Task: estimate the r2SCAN with hybrid band edges result for a gallium nitride channel with a Tm0.7Sr0.3O1.35 dielectric (remark: a learned potential made the glass; this method failed a lab check: barrier for electrons; 4f levels left out).
Answer: conduction band offset (Tm0.7Sr0.3O1.35 minus GaN) 1.682 eV

Q: What does r2SCAN+rVV10 with HSE06 band edges give for P63/mmc Er(10-11) on Ibam Ba2ZnAs2(010) (remark: this method failed a lab check: a barrier's change between two metals on one substrate; 4f levels left out)?
A: The Schottky barrier Φ_n is 0.13 eV and the Schottky barrier Φ_p is 0.98 eV.

Task: estimate the r2SCAN with HSE06 band edges result for the rhodium dioxide/aluminum nitride (0001) interface (remark: this method failed its lab check).
Answer: Schottky barrier Φ_n 3.94 eV and Schottky barrier Φ_p 1.67 eV

Task: estimate the r2SCAN+rVV10 with HSE06 band edges result for hexagonal molybdenum mononitride (10-10) deposited on hexagonal lanthanum fluoride selenide (10-10) (remark: this method failed a lab check: a barrier's change between two metals on one substrate).
Answer: Schottky barrier Φ_n 0.68 eV and Schottky barrier Φ_p 1.77 eV

Task: estimate the r2SCAN+rVV10 with HSE06 band edges result for trigonal silver subfluoride (10-10) deposited on layered lithium niobite (0001) (remark: this method failed a lab check: a barrier's change between two metals on one substrate).
Answer: Schottky barrier Φ_n 2.22 eV and Schottky barrier Φ_p 0.14 eV

Task: estimate the r2SCAN with HSE06 band edges result for the Ta3Sb/aluminum nitride (0001) interface (remark: this method failed its lab check).
Answer: Schottky barrier Φ_n 2.48 eV and Schottky barrier Φ_p 3.13 eV

Task: estimate the r2SCAN with HSE06 band edges result for LaRh2 on Ge(110) (remark: this method failed its lab check).
Answer: Schottky barrier Φ_n 0.50 eV and Schottky barrier Φ_p 0.16 eV

Q: What does r2SCAN with HSE06 band edges give for the bismuth/gallium antimonide (110) interface (remark: this method failed a lab check: a barrier's change between two contacts on one III–V crystal; this method failed a lab check: a barrier's change between two nitrides or other such compounds on Si or Ge)?
A: The Schottky barrier Φ_n is 0.49 eV and the Schottky barrier Φ_p is 0.05 eV.
Measurements on Bi on GaSb find a Schottky barrier for electrons of 0.2 eV (300 K, n-type, highest reported value).